Simulation summary

| formula | symmetry | system | functional | median mean free path of heat-carrying phonons [nm] | thermal-conductivity-weighted median phonon group velocity [km s⁻¹] | median phonon lifetime (heat-carrying modes) [ps] |
|---|---|---|---|---|---|---|
| ZrY₂CaO₆ | R3 | for T = 300 K | DFT-r2SCAN | 88 | 3.5 | 19 |
| Ni2ScSbO6 | R3 | at 600 K | r²SCAN+U | 38 | 3.7 | 8.0 |
| KP₄N₇ | Pnma | for T = 600 K | DFT-r2SCAN | 9.7 | 3.7 | 2.7 |
| Sc₂O₂S (scandium oxysulfide) | P6₃/mmc | for T = 300 K | DFT-r2SCAN | 19 | 3.9 | 5.0 |
| Ba₃Se₄I₂ | C2/c | for T = 300 K | r²SCAN+rVV10 | 19 | 1.4 | 11 |
| PdSiF₆ | R-3 | for T = 600 K | DFT-r2SCAN | 21 | 3.5 | 5.8 |
| pyrite-type PbO2 | Pa-3 | at 600 K | DFT-r2SCAN | 3.3 | 2.1 | 1.8 |
| wurtzite zinc oxide | P6₃mc | for T = 300 K | DFT-r2SCAN | 120 | 2.7 | 43 |
| Mg₂CoH₅ (magnesium cobalt hydride) | P4/nmm | for T = 300 K | DFT-r2SCAN | 26 | 4.1 | 5.5 |
| Al₂Cu₂TeS₃ | C2 | for T = 300 K | DFT-r2SCAN | 170 | 2.8 | 58 |
| Co₆SrO₁₁ | P6₃/mmc | for T = 600 K | r²SCAN+U | 22 | 4.0 | 4.6 |
| PtS | P42/mmc | at 300 K | DFT-r2SCAN | 190 | 2.5 | 71 |
| Na2TiO3 | C2/c | at 600 K | DFT-r2SCAN | 10 | 3.5 | 2.6 |
| Ti₂CaO₅ | Pmmn | for T = 600 K | DFT-r2SCAN | 4.0 | 3.1 | 1.4 |
| ScCu₂O₄ | C2/c | for T = 600 K | DFT-r2SCAN | 16 | 3.3 | 4.4 |
| Mg₂SnO₄ (magnesium orthostannate) | Pbam | for T = 600 K | DFT-r2SCAN | 9.7 | 4.0 | 2.4 |
| FeAs2 | Pnnm | at 600 K | DFT-r2SCAN | 22 | 2.9 | 7.9 |
| Ge₃Te₂Se | P3m1 | for T = 300 K | r²SCAN+rVV10 | 9.7 | 1.6 | 5.4 |
| BaP₁₀ | Cmc2₁ | for T = 600 K | DFT-r2SCAN | 5.2 | 2.2 | 2.2 |
| PtEu₂BaO₅ | P-4b2 | for T = 300 K | DFT-r2SCAN | 6.1 | 2.2 | 3.3 |
| Cr₃Se₃S | Cm | for T = 600 K | DFT-r2SCAN | 11 | 2.5 | 4.2 |
| AgFe(CO3)2 | R-3 | at 300 K | r²SCAN+U | 15 | 2.5 | 6.3 |
| half-Heusler LuNiBi | F-43m | at 600 K | DFT-r2SCAN | 23 | 2.1 | 8.6 |
| ZrGeO₄ (zirconium germanate) | I4₁/a | for T = 600 K | DFT-r2SCAN | 14 | 3.6 | 3.3 |